Simulation summary

| Compound | Space group | Method | Optical absorption per unit volume of a small spherical particle in water between 400 and 700 nm [μm²/μm³] | Optical absorption per unit volume of a small spherical particle in water between 700 and 1350 nm [μm²/μm³] |
|---|---|---|---|---|
| Nb2MoIn | P4/mmm | r2SCAN meta-GGA | 8.8 | 3.7 |